SevenNet-0 (machine-learned potential) gives Cr3Mo3Si2 in R-3, #148 a volume of 13.4 Å³/atom.
DFT (r2SCAN) gives Ti2Ru3IrCo2 in Pmm2, #25 a density of 10.88 g/cm³, a mean distance to the nearest neighbour of 2.616 Å, a lattice constant a of 3.762 Å, a lattice constant b of 3.879 Å, a lattice constant c of 7.418 Å and a mean distance from the Ti site to its 12 nearest neighbours of 2.676 Å.
mBJ predicts that ordered Ba0.5Sr0.5Cl2 in P4/mmm, #123 (+2.4% biaxial strain in the (110) plane) has a calculated band gap of 6.88 eV.
rev-vdW-DF2+SOC predicts that VNi in Pm-3m has a density of states within about 0.2 eV of the Fermi level of 1.743 states/eV per atom, a largest spin moment on one atom of 0.807 μB and a largest orbital moment on one atom, in size of 0.015 μB.
Measurements on unstrained CdSnP2 (chalcopyrite, I-42d) find an electron mass of 0.036 m_e (300 K). hybrid DFT (HSE06) gives chalcopyrite cadmium tin phosphide in I-42d, #122 (+2% biaxial strain in the (100) plane, other dimensions held) a mean electron mass of 0.07 m_e.
DFT (PBEsol) gives Y2Cu4Sb5 in I4/mmm, #139 an elastic constant C33 of 98.48 GPa, an elastic constant C44 of 21.01 GPa, a Poisson's ratio (Hill average) of 0.355, a longitudinal speed of sound in a polycrystal of 3.948 km/s, a transverse speed of sound in a polycrystal of 1.874 km/s and an elastic Debye temperature of 228.3 K.
PBEsol+DMFT gives PdGaSn in R3m, #160 a largest lasting moment of a d shell in the paramagnet of 0.000 μB, a largest instantaneous moment of a d shell of 0.679 μB and a mass enhancement of the quasiparticles of 1.007.
DFT (PBEsol) predicts that Hf4Fe3Co in Pmmm, #47 has a volume of 14.8 Å³/atom.
vdW-DF3-opt2 predicts that CaZn in Cmcm, #63 (remark: doubtful: it includes the strain energy of another functional's geometry) has an energy of formation of -0.29 eV/atom.
DFT (r2SCAN) predicts that CrAl12 in Im-3, #204 (on the lattice of CrPd12) has a calculated band gap of 0.00 eV.
PBEsol+DMFT gives YTi2Al4 in I4/mmm, #139 a largest lasting moment of a d shell in the paramagnet of 0.348 μB, a largest instantaneous moment of a d shell of 1.681 μB and a mass enhancement of the quasiparticles of 1.211.
DFT (PBEsol) gives Ni9ZnSb2 in P4/mmm a net moment of 0.03 μB/atom.